- In2PSb (#160): PBEsol+D3(BJ) (remark: doubtful) density of states within about 0.2 eV of the Fermi energy 0.049 states/eV per atom
- WMo (#67), +1.6% (001) biaxial strain: DFT (LDA) density of states within about 0.2 eV of the Fermi energy 0.554 states/eV per atom, strain energy E_s 11.97 meV atom⁻¹, direction-averaged in-plane stress σ_ip (positive for tension) 7.474 GPa
- hcp Mg (#194), under uniaxial strain of +2.25% in the [11-20] direction: PBE+D2 density of states within about 0.2 eV of the Fermi energy 0.393 states/eV per atom, axial stress under uniaxial loading (tensile positive) 0.319 GPa
- V6GaSi (#200): vdW-DF-cx density of states within about 0.2 eV of the Fermi energy 1.589 states/eV per atom, spin polarization near the Fermi level -10.99 %, max. atomic spin moment m_s 0.198 Bohr magnetons
- CoFe (Pm-3m): DFT-PBE density of states within about 0.2 eV of the Fermi energy 0.657 states/eV per atom, spin polarization near the Fermi level -55.30 %, max. atomic spin moment m_s 2.822 Bohr magnetons [observed: ordered moment = 3.05 μB (ordered CsCl type, for Fe, approximate)]
- CoPtNi2Si4 (#6): WC density of states within about 0.2 eV of the Fermi energy 0.267 states/eV per atom
- MnIn2TiO6 (#187), under uniaxial strain of -1% in the [11-20] direction: revPBE (remark: doubtful: the average over energy may be far from the value at the Fermi level itself, and can even change the other way) density of states within about 0.2 eV of the Fermi energy 0.346 states/eV per atom, spin polarization near the Fermi level 29.58 %
- Zn3P2 (#224): DFT-PBE density of states within about 0.2 eV of the Fermi energy 0.116 states/eV per atom
- rock-salt NiO, +1.6% (110) biaxial strain, out-of-plane dimension fixed: DFT-PBEsol (remark: not the ground state) density of states within about 0.2 eV of the Fermi energy 0.704 states/eV per atom, mean carrier speed at the Fermi energy 2.770 10⁵ m/s, spin polarization near the Fermi level -5.00 %, max. atomic spin moment m_s 1.396 Bohr magnetons [observed: unstrained NiO (rock salt, Fm-3m): ordered moment = 1.8 μB (for Ni, approximate)]
- PdIn (#166): DFT-PBE density of states within about 0.2 eV of the Fermi energy 0.439 states/eV per atom, mean carrier speed at the Fermi energy 7.862 10⁵ m/s
- Pt3Cd3In2 (#25): SCAN density of states within about 0.2 eV of the Fermi energy 0.323 states/eV per atom
- LiPbTiH6 (#216), +2% (001) biaxial strain: DFT-PBE density of states within about 0.2 eV of the Fermi energy 0.422 states/eV per atom, spin polarization near the Fermi level 59.77 %, max. atomic spin moment m_s 0.249 Bohr magnetons, strain energy E_s 1.983 meV atom⁻¹, direction-averaged in-plane stress σ_ip (positive for tension) 1.292 GPa